compound; space group; system; theory; remark; result
ordered inverse spinel TiZn₂O₄; -; zinc on the titanium site; HSE06; further charges may be stable; "(+/-) CTL above the VBM 0.77 eV; (+/-) CTL below the CBM 3.39 eV; (-/2-) CTL above the VBM 1.03 eV; (-/2-) CTL below the CBM 3.13 eV"
TeO2; C2/c; Al on Te's site; r2SCAN+rVV10 with HSE06 band edges; further charges may be stable; "(0/-) CTL above the VBM 0.34 eV; (0/-) CTL below the CBM 3.43 eV"
monoclinic HfO2; P21/c; C on O's site next to Ti on Hf's site; r2SCAN; -; "(4+/2+) CTL above the VBM 1.55 eV; (2+/2-) CTL above the VBM 2.34 eV"
perovskite HfSrS₃; Pnma; sulfur self-interstitial; r2SCAN with HSE06 band edges; further charges may be stable; "(4+/2+) CTL above the VBM 0.23 eV; (4+/2+) CTL below the CBM 2.09 eV; (2+/0) CTL above the VBM 0.62 eV; (2+/0) CTL below the CBM 1.70 eV; (0/2-) CTL above the VBM 2.19 eV; (0/2-) CTL below the CBM 0.13 eV"
Y₆SeO₁₂; R3̄; yttrium self-interstitial; r2SCAN with HSE06 band edges; further charges may be stable; "(3+/+) CTL above the VBM 0.92 eV; (3+/+) CTL below the CBM 2.99 eV"
LiBa₂ReN₄ (lithium barium rhenium nitride); P2₁/m; carbon dopant on a nitrogen site, site 2e at 0.38 0.25 0.63; r2SCAN with HSE06 band edges; -; "(0/-) CTL above the VBM 1.29 eV; (0/-) CTL below the CBM 1.53 eV"
Ag₂P₃ (silver phosphide); C2/m; carbon dopant on a phosphorus site, site 4i at 0.32 0 0.03; r2SCAN with HSE06 band edges; -; "(0/-) CTL above the VBM 0.25 eV; (0/-) CTL below the CBM 0.77 eV"
Sr₂ZnN₂ (strontium zinc nitride); I4/mmm; lithium dopant on a zinc site; r2SCAN with HSE06 band edges; -; "(0/-) CTL above the VBM 0.06 eV; (0/-) CTL below the CBM 1.61 eV"